First-principles data

La9Ga4 (I4/m), (110) surface, 8.6 Å film / DFT (r2SCAN) / mean NN distance: 3.105 angstrom / film thickness t from the outermost nuclear positions: 7.734 angstrom / minimum distance between any two atoms: 3.022 angstrom
(100) In₄GaAs₄Sb surface (I4̄m2), 6.5 Å film / DFT (PBEsol) (remark: doubtful) / workfunction: 4.60 eV
ThZn₄ intermetallic (I4/mmm), Al_{Zn} (4-fold site), 1 in 20 / hybrid DFT (HSE06) / electronic DOS in a window of about ±0.4 eV centered on the Fermi energy: 0.391 states/eV per atom
Ba2Ga3Si (P-6m2), (11-20) surface, 4.3 Å film / hybrid DFT (HSE06) / electronic DOS in a window of about ±0.2 eV centered on the Fermi energy: 0.600 states/eV per atom
TaGa2Al (I4/mmm), (100) surface, 3.8 Å film / DFT (r2SCAN) (remark: doubtful) / electronic DOS in a window of about ±0.2 eV centered on the Fermi energy: 0.899 states/eV per atom
lanthanum nickel gallium boride (LaNi₃GaB) (P3̄1m), neutral V_{Ga}, 36-atom cell / HISS / electronic DOS in a window of about ±0.4 eV centered on the Fermi energy: 0.394 states/eV per atom
Ca₅N₂Se₂ (C2/m) / r2SCAN+D4 / average volume per atom: 21.6 Å³ per atom
rock-salt GaN / DFT (r2SCAN) / unit-cell edge length a: 4.225 angstrom / density: 7.375 g/cc / mean NN distance: 2.112 angstrom / avg. distance from N to its 6 NNs: 2.112 angstrom [experiment: GaN (P63mc): density 6.095 g/cm³]
YNi₂SiP (I4mm) / v2-sregTM / electronic DOS in a window of about ±0.4 eV centered on the Fermi energy: 0.484 states/eV per atom
ZrTa3Nb4 (P4/mmm), Ti substituting for Zr, 1 in 4 / DFT (r2SCAN) / substitutional energy: -0.22 eV
rhodium bismuth selenide (Rh₃Bi₂Se₂) (C2/m), P_{Se}, 25% P / hybrid DFT (HSE06) (remark: doubtful: this method may have relaxed the cell to another structure than the given one) / electronic DOS in a window of about ±0.4 eV centered on the Fermi energy: 0.340 states/eV per atom
Pb₈S₆SeTe (P2/m), Sn_{Pb} (site 3 of 4), 1 in 16 / hybrid DFT (HSE06) (remark: doubtful: it includes the strain energy of another functional's geometry) / substitutional energy: 0.45 eV
ScTl₂SbTe₄ (P2/m), Cd_{Tl} (site 1 of 2), 1 in 8 / r2SCAN+rVV10 / substitutional energy: 0.68 eV
ScCo₄Al₈ intermetallic (Immm), Hg_{Al} (next to 5 Al, 4 Co and 1 Sc), 1 in 16 / DFT (r2SCAN) / electronic DOS in a window of about ±0.4 eV centered on the Fermi energy: 0.647 states/eV per atom
Ga₃Al₃N₄P₂ (P4̄m2) / DFT (r2SCAN) / unit-cell edge length a: 3.410 angstrom / lattice parameter c: 13.96 angstrom
Na₆OTe₂ (P3̄m1), neutral Teᵢ, 27-atom cell / hybrid DFT (HSE06) / theoretical largest Eg near the Fermi energy: 2.144 eV / theoretical energy gap between occupied and unoccupied states: 2.144 eV
NbRu₂Al intermetallic (Fm3̄m), Zn_{Ru}, 1 in 16 / DFT (PBEsol) / substitutional energy: 1.64 eV
strontium tin sulfide (Sr₂SnS₃) (C2/c), (110) surface, 10.8 Å film / PBEsol+D3(BJ) / valence band maximum below the vacuum level: 4.06 eV
CoGe (Pnma), (001) surface, 9.1 Å film / DFT (PBEsol) / electronic DOS in a window of about ±0.2 eV centered on the Fermi energy: 0.798 states/eV per atom
barium erbium nickel oxide (BaEr₂NiO₅) (Immm), (100) surface, 3.7 Å film / DFT (r2SCAN) / CBM depth below vacuum: 1.98 eV
MgTm (Pm-3m) / hybrid DFT (HSE06) / magnetization M: 0.78 μ_B/atom
(010) Ag₂CdSiSeTe₃ surface (Cm), 4.4 Å film / HISS+SOC / valence band maximum below the vacuum level: 5.88 eV
TaFe₄In intermetallic (F4̄3m), neutral In_{Fe}, 24-atom cell, from the pure elements / SevenNet-l3i5 (machine-learned potential) / formation enthalpy: 2.07 eV
titanium silicide (TiSi₂) (P3₂12), Mg_{Ti}, 1 in 9 / BEEF-vdW (remark: doubtful: it includes the strain energy of another functional's geometry) / substitutional energy: 2.68 eV
zirconium tantalum carbide (ZrTa₂C₃) (C2/c), (010) surface, 14.3 Å film / DFT (r2SCAN) / workfunction: 3.23 eV
Rh₄Co₄Hg₄AlGa₃ (P4̄3m) / SOGGA (remark: doubtful: it includes the strain energy of another functional's geometry) / mixing energy relative to RhCoHgAl and RhCoHgGa in the F4̄3m structure: -0.993 meV per atom
Zn₂OS (I4̄2d) / hybrid DFT (HSE06) / average volume per atom: 15.4 Å³ per atom
Ba2IrO4 (I4/mmm) / TM (remark: doubtful: it includes the strain energy of another functional's geometry) / ΔHf: -2.04 eV atom⁻¹
Mn₄AuC₂As (P6̄m2), neutral V_{Mn} (site 2 of 2), 32-atom cell, from the pure elements / hybrid DFT (HSE06) (remark: doubtful: it includes the strain energy of another functional's geometry) / formation enthalpy: 1.99 eV
Ag₂SiSe₃ (Cmc2₁) / DFT (PBEsol) / average volume per atom: 23.9 Å³ per atom
hafnium titanium tin sulfide (HfTiSnS₆), atomically thin sheet / SG4 (remark: doubtful) / CBM depth below vacuum: 5.74 eV
potassium selenide (K₂Se₅) (C2/m) / HSE12s / theoretical direct band gap: 1.914 eV